Crystal & Space group & Case & Theory & Remark & Result \\
\hline
Mg1 P1 Te3 & C2/m, #12 & - & r2SCAN+rVV10 & - & shear modulus 14 GPa; Young's modulus 36 GPa \\
Cu2HgSiS4 & Pmn21 & - & HSE06 with spin-orbit coupling where it matters, at 300 K & - & hole density-of-states effective mass (HSE06) 1.31 mₑ \\
Ge3 Te4 (110) surface & P2$_1$2$_1$2$_1$, #19 & - & r2SCAN+rVV10 & - & E$_{surf}$ 0.3 J m-2 \\
Cu1 Hg1 Se2 & I-42d, #122 & - & r2SCAN+rVV10 & - & bulk modulus 65 GPa \\
Ag8Al & I4/mmm & (301) surface, slab: large & r²SCAN & - & r²SCAN adsorption energy of Cl -1.25 eV \\
Hf1 Mg1 O3 & R3c, #161 & - & r2SCAN+rVV10 & - & volume per atom 11 A^3/atom \\
Sn3 Te1 (110) surface & P4/mmm, #123 & - & r2SCAN+rVV10 & - & E$_{surf}$ 0.4 J m-2 \\
Ge3 Se2 Te1 (100) surface & Cm, #8 & - & r2SCAN+D4 & - & E$_{surf}$ 0.3 J m-2 \\
perovskite SrCoO$_3$ & - & - & r²SCAN & - & shear modulus 76 GPa; Young's modulus 196 GPa \\
Ca16 F7 I1 N8 & P-1, #2 & - & HSE & - & ΔH$_f$ -1.9 eV/atom \\
Ce1 Ge1 N1 Ni2 (100) surface & Cmcm, #63 & slab: large & RPBE & - & *CH$_3$ adsorption energy ΔE from RPBE 0.71 eV \\
Ge1 S2 Sr2 Te2 & P2$_1$/m, #11 & - & r2SCAN+rVV10 & - & net magnetization 0.0 μB per atom \\
O4 Sc1 Y1 & Cm, #8 & - & DD-r2SCANH with spin-orbit coupling & - & lowest direct band-to-band transition energy minus band gap in DD-r2SCANH 0.21 eV \\
SrWN3 & P1 & - & the study of doping limits (r2SCAN+rVV10, against HSE06's band edges) & - & E$_C$ − E$_F$ at the n-type doping limit -0.53 eV; VBM-referenced Fermi energy at the hole-doping limit 1.40 eV \\
ordered Mg$_{0.5}$Zn$_{0.5}$Se & P-4m2, #115 & - & an optimally tuned hybrid (PBE-based, with a spin-orbit correction) & - & calculated optimally tuned hybrid-functional separation between the lowest direct gap and the fundamental gap 0.00 eV \\
Al15 C8 Ta1 & P3m1, #156 & - & r2SCANh & - & calculated VBM–CBM gap 0.0 eV \\
Cs8 Cu16 Se32 V7 Zr1 & P1, #1 & - & r2SCAN+rVV10 & - & ΔH$_f$ -0.9 eV/atom \\
Hg2 Sr1 (10-11) surface & P6/mmm, #191 & - & r2SCAN+rVV10 & - & work function 3.0 eV \\
PrRhIn & P-62m & - & r²SCAN & - & ρ 8.72 g cm⁻³; E$_{compound}$ − E$_{competing}$ phases 7 meV/atom; density of states at the Fermi level 0.73 per eV per atom \\
Mn1 Pt2 Si1 & Cmcm, #63 & neutral Mn-site vacancy & r²SCAN & - & M$_{tot}$(with vacancy) − M$_{tot}$(pristine) -5.04 μ_B \\
Al1 O6 Te1 Y1 & P-31c, #163 & - & r²SCAN & - & ΔH$_f$ -2.6 eV/atom \\
BiInS2 & P21/m & - & r²SCAN & - & ΔH$_f$ -0.6 eV/atom \\
C8 Nb15 Y1 & Cm, #8 & no spin & r²SCAN & - & volume per atom 14 A^3/atom \\
CrB-type NiB (010) surface & - & - & r²SCAN & on (010), S nearest to Ni, H to B & r²SCAN barrier height E$_b$ for dissociative chemisorption of gaseous H$_2$S 0.31 eV; r2SCAN activation energy for dissociation of adsorbed H$_2$S 0.76 eV; H$_2$S dissociation TS energy (r2SCAN) 0.31 eV \\
ordered Mg$_{0.75}$Cd$_{0.25}$Se & P-43m, #215 & - & r2SCAN+rVV10 & - & ρ 3.91 g cm⁻³; E$_{compound}$ − E$_{competing}$ phases 19 meV/atom; energy of cohesion 3.47 eV/atom \\
Li1 Mg1 Pd1 Sb1 & F-43m, #216 & - & r²SCAN & - & ρ 6.06 g cm⁻³; E$_{compound}$ − E$_{competing}$ phases 215 meV/atom; energy of cohesion 2.97 eV/atom; density of states at the Fermi level 0.30 per eV per atom \\
C1 Hf6 N2 & P-31m, #162 & - & GGA-PBEsol & - & bulk modulus 168 GPa \\
Ca6 O8 Sn1 & Fm-3m, #225 & - & G0W0 with spin-orbit coupling & - & calculated VBM–CBM gap 5.7 eV \\
La2IrGe2 & C2/m & - & r²SCAN & the magnetic order is undecided & largest local moment 0.18 μ_B; saturation magnetic polarisation J$_s$ 0.00 T; Fermi-level spin polarization magnitude 0.00 %; ferromagnetic stabilization energy relative to the lowest competing magnetic order -4 meV per magnetic atom \\
BeGeAsP & Cc & - & HSE & - & ΔH$_f$ -0.3 eV/atom \\
Ti6ON & P-31c & (11-22) surface & r²SCAN & on (11−22), next to Ti & r2SCAN activation energy for dissociation of adsorbed H$_2$ 0.07 eV; DFT-r2SCAN energy of side-by-side H$_2$ dissociation products -2.80 eV; H$_2$ dissociation TS energy (r2SCAN) -0.28 eV \\
ordered SiSe$_{0.75}$S$_{0.25}$ & Pmn2$_1$, #31 & - & HSE & - & net magnetization 0.0 μB per atom \\